Simulation summary

MACE-MPA-0 (machine-learned potential) gives WGe2 (tungsten digermanide) [I4/mmm, No. 139] (remark: doubtful: it includes the strain energy of another functional's geometry) a formation energy of 0.05 eV per atom.

GGA-PBEsol gives VWSe4 [Cmmm, No. 65] a formation energy of -0.34 eV per atom.

GGA-PBE gives GaAl2Sb3 [Imm2, No. 44] (remark: doubtful: it includes the strain energy of another functional's geometry) a formation energy of -0.17 eV per atom.

TPSS gives Pb2Au3Sb3O8 [R32, No. 155] (remark: doubtful: it includes the strain energy of another functional's geometry) a formation energy of -0.57 eV per atom.

revPBE gives AlNi2Cu2 [R-3m, No. 166] a formation energy of -0.13 eV per atom.

GGA-PBE predicts that Cd6S5Se [P3m1] (remark: doubtful: it includes the strain energy of another functional's geometry) has a formation energy of -0.65 eV per atom.

r²SCAN gives GaAlBN3 [Cm, No. 8] (remark: doubtful: it includes the strain energy of another functional's geometry) a formation energy of -0.60 eV per atom.

vdW-DF-cx predicts that Li2PbSnS5 [P3m1, No. 156] has a formation energy of -0.71 eV per atom.

PET-OMAD-S (machine-learned potential) predicts that AlGa2PAs2 [Imm2] has a formation energy of -0.38 eV per atom.

r²SCAN gives LaCrTeO6 [P-31m, No. 162] a formation energy of -2.12 eV per atom.

WC predicts that Fe5Co2Pt2Ni [P4/mmm, No. 123] (remark: doubtful: it includes the strain energy of another functional's geometry) has a formation energy of -0.06 eV per atom.

PBE+D3 gives CsCuSnN2 [P-4m2] (remark: doubtful: it includes the strain energy of another functional's geometry) a formation energy of 0.47 eV per atom.

PET-MAD-S 1.6 (machine-learned potential) gives V4C3Si [P6_3/mmc, No. 194] a formation energy of -0.61 eV per atom.

PET-OMAD-S+D3(BJ) (machine-learned potential) predicts that ScAlN2 [R-3m, No. 166] has a formation energy of -1.80 eV per atom.

LAK gives FeSi [Pm-3m] a formation energy of 0.05 eV per atom. As measured, FeSi (P213) has a formation enthalpy of -80.33 kJ/mol (298 K).

GGA-PBEsol gives Pb3HfTi2O9 [P4mm, No. 99] (remark: doubtful: it includes the strain energy of another functional's geometry) a formation energy of -2.40 eV per atom.

PBE+D3(BJ) predicts that HfReSe4 [P2/m, No. 10] has a formation energy of -0.66 eV per atom.

GGA-PBE gives CdB2ZrO6 [R-3] a formation energy of -2.49 eV per atom.

LAK gives Zr6CN5 [P-3m1, No. 164] (remark: doubtful: it includes the strain energy of another functional's geometry) a formation energy of -1.71 eV per atom.

PET-OMAD-S (machine-learned potential) predicts that CdIn [R-3m, No. 166] has a formation energy of 0.03 eV per atom.

DFT-LDA predicts that BeSO4 [I-4] has a formation energy of -2.23 eV per atom. As measured, it has a formation enthalpy of -288.05 kcal/mol (α, 298 K).

MACE-MPA-0 (machine-learned potential) gives HfW5CN5 [P3m1, No. 156] a formation energy of -0.32 eV per atom.

PET-OMat-S (machine-learned potential) gives TbNi2B2C [I4/mmm, No. 139] a formation energy of -0.54 eV per atom.

PBE+D3(BJ) gives BiTaSe4 [P-6m2, No. 187] a formation energy of -0.33 eV per atom.